Calculated properties

GeSe, nanosheet, under an in-plane biaxial strain of +1% by r2SCAN → ionisation energy 4.38 eV
orthorhombic NaSi2N3 in Cmc2_1, under uniaxial strain of -2.4% in the [010] direction by GW (G₀W₀@PBE) → theoretical lowest direct band-gap energy E_dir 6.216 eV
RuZrN2 in P-6m2 by PET-OMat-S (machine-learned potential) → cell volume per atom 11.1 Å3/atom
monoclinic MoV3Se8 (molybdenum vanadium selenide) in C2/m by r2SCAN → enthalpy of formation -0.71 eV per atom